| Crystal | Space group | System | Functional | Remark | Result |
|---|---|---|---|---|---|
| NbOBrI₂ | #12 | neutral Nb_I (1-fold site), supercell of 30 atoms | optB88-vdW | - | calculated widest gap near the Fermi level 0.363 eV; calculated gap between filled and empty levels 0.305 eV |
| Zr3GeO | Cmcm | (100) surface, 7.0 Å film | EV93 | - | density of states within about 0.2 eV of the Fermi level 0.694 states/eV per atom |
| MnNi3Ga2 | P-3m1 | - | PET-OMat-S (machine-learned potential) | - | formation energy -0.32 eV per atom |
| Rh₄Sc₄Y₅ | #87 | (101)-oriented surface, slab thickness = 11.8 Å | HISS | - | density of states within about 0.2 eV of the Fermi level 0.549 states/eV per atom |
| SnInAu₂ | #59 | (100)-oriented surface, slab thickness = 6.4 Å | HSEsol | - | work function 4.32 eV |
| MgFr₂H₄ | #139 | neutral v_Mg, supercell of 63 atoms | SCAN+rVV10 | doubtful: the cell's symmetry or starting geometry may have kept it from a lower structure | calculated widest gap near the Fermi level 2.965 eV; calculated gap between filled and empty levels 0.000 eV |
| RuMoNbC | #187 | Zr_Nb, substituted fraction x = 1/8 | HSE06 | - | substitution energy -0.17 eV |
| VSnO4 | I41md | - | HSE06 | - | largest spin moment on one atom 0.892 μB |
| brownmillerite Al₂Ca₂O₅ | - | Zn_Al (6-fold site), substituted fraction x = 1/8 | HSE06 | - | calculated widest gap near the Fermi level 5.180 eV; calculated gap between filled and empty levels 0.000 eV |
| MnRh6Al5 | Cmmm | (010) surface, 18.9 Å film | HSE12s | - | magnetic moment 0.42 μB per atom |
| Pt₇CaSr₂Si₂ | #12 | neutral v_Si, 36-atom supercell, referenced to the pure elements | HSE06 | doubtful: it includes the strain energy of another functional's geometry | formation energy 1.75 eV |
| Fe₅Si | #65 | (010)-oriented surface, slab thickness = 11.8 Å | N12 | - | work function 4.77 eV |
| Zn₂Cd₂MgS₅ | #44 | - | HSE06 | - | lattice constant a 3.985 Å; lattice constant b 3.987 Å; lattice constant c 28.46 Å; density 3.967 g/cm³; mean distance to the nearest neighbour 2.434 Å; shortest distance between two atoms 2.373 Å |
| CrMo₂VN₄ | #187 | (112̄0)-oriented surface, slab thickness = 4.1 Å | r²SCAN+rVV10 | doubtful | density of states within about 0.2 eV of the Fermi level 0.578 states/eV per atom |
| Ga3Al2N2P3 | Cm | neutral Ga vacancy (site 2 of 3), 30-atom cell, from the pure elements | PBEsol | doubtful | formation energy 4.25 eV |
| Ni₇SiAl₈ | #65 | middle one of the dopant pairs | LDA | - | density of states within about 0.4 eV of the Fermi level 0.329 states/eV per atom |
| AgMgF₄ | #14 | (001)-oriented surface, slab thickness = 13.5 Å | LDA | doubtful: it includes the strain energy of another functional's geometry | surface energy 0.71 J/m² |
| NpOSe | #129 | P_Se, substituted fraction x = 1/8 | HSE06 | doubtful | density of states within about 0.4 eV of the Fermi level 0.283 states/eV per atom; spin polarisation near the Fermi level 77.24 % |
| Sn₃Y₅ | #193 | - | BEEF-vdW | - | density of states within about 0.4 eV of the Fermi level 0.704 states/eV per atom |
| cubic MoAg₂O₄ | - | - | PBEsol+DMFT | - | largest lasting moment of a d shell in the paramagnet 0.063 μB; largest instantaneous moment of a d shell 1.568 μB |
| ZnBeTeSe | #26 | - | PBEsol | - | longitudinal speed of sound in a polycrystal 4.502 km/s; transverse speed of sound in a polycrystal 2.529 km/s; elastic Debye temperature 298.4 K |
| TaMo | C2/m | (010) surface, 4.5 Å film | HSE06 | - | work function 4.57 eV |
| PtMg₂SrGe | #107 | neutral Ptᵢ, supercell of 25 atoms | PBEsol | - | density of states within about 0.4 eV of the Fermi level 0.452 states/eV per atom |
| PbCO₂Cl | #12 | (110)-oriented surface, slab thickness = 12.4 Å | PET-MAD-S 1.6 (machine-learned potential) | - | surface energy 0.26 J/m² |
| Ag7Cu3 | Amm2 | (010) surface, 6.0 Å film | HSE06 | - | calculated band gap 0.00 eV |
| Zn₄PdPt₃Ca₂ | #115 | Cd_Zn (site 2 of 3), substituted fraction x = 1/16 | HSE06 | doubtful: it includes the strain energy of another functional's geometry | substitution energy 0.47 eV |
| CoMo₂B₂ | #71 | (100)-oriented surface, slab thickness = 7.9 Å | r2SCAN | doubtful: the cells may differ in a second way, such as a distortion that only some of them made, so their differences needn't come from the stated change | density of states within about 0.2 eV of the Fermi level 0.676 states/eV per atom |
| ScPS4 | - | neutral S vacancy (site 4 of 4) in a sheet, 36-atom cell | r2SCAN | doubtful | electron affinity 4.54 eV |
| Ga₂ZnPt₂ | #127 | (100)-oriented surface, slab thickness = 3.5 Å | r2SCAN | - | density of states within about 0.2 eV of the Fermi level 0.607 states/eV per atom |
| IrTi₂O₅ | #12 | (001)-oriented surface, slab thickness = 9.7 Å | r2SCAN | - | electron affinity 3.60 eV |
| Ba3Bi4O12 | Im-3 | neutral Ba vacancy, 38-atom cell, from the pure elements | HSE06 | doubtful: it includes the strain energy of another functional's geometry | formation energy 8.20 eV |
| ScInAl | P-6m2 | (11-20) surface, 7.0 Å film | PET-OMat-S (machine-learned potential) | - | surface energy 0.83 J/m² |